Calculated properties

When a C atom (in C5H5O3Ru; bonded to H, 2 C and Ru; one of 3 alike) of the adsorbed product of the step O-Ru(C5H5)* + O3 → O-Ru(C5H5O3)* (earlier: RuCp2 binds at O-H and loses Cp as CpH) on α-cristobalite SiO$_2$ (101) with silanol number α$_{OH}$ = 4.9 nm⁻² (single silanols) (at a coverage of 0.61/nm²) is calculated with r2SCAN ΔSCF on r2SCAN+rVV10 geometries (remark: its lab check passed, but had no case like this; the product may have lower forms), the C 1s binding energy (referenced to the vacuum level of the adsorbate-free surface, calibrated to one measured line) is 290.27 eV.

When a C atom (bonded to 2 O and C) of intact adsorbed acetic acid on hydroxylated (-111) facet of m-HfO$_2$ bearing 2.3 terminal and 2.3 bridging OH groups plus 2.3 adsorbed H$_2$O per nm² (at a coverage of 0.76/nm²) is calculated with r2SCAN ΔSCF on r2SCAN+rVV10 geometries (remark: its lab check passed, but had no case like this; at best metastable, as a reacted form is lower; less sure, as electrons probably drifted into a level that the hole pulls down), the C 1s binding energy (referenced to the vacuum level of the adsorbate-free surface, calibrated to one measured line) is 294.15 eV.